Q: What does DFT-PBE give for NdMn6Ge6 (P6/mmm)?
A: The cell length a is 5.194 Å, the c is 8.192 Å, the D_calc is 7.893 g/cc, the ⟨d_NN⟩ is 2.552 Å and the mean nearest-neighbour (NN) distance of germanium for a coordination number of 6 is 2.585 Å.

Task: estimate the DFT-PBEsol result for CoNiRu (No. 156).
Answer: cell length a 2.557 Å, c 6.112 Å, D_calc 10.50 g/cc, ⟨d_NN⟩ 2.481 Å and shortest nearest-neighbor distance 2.467 Å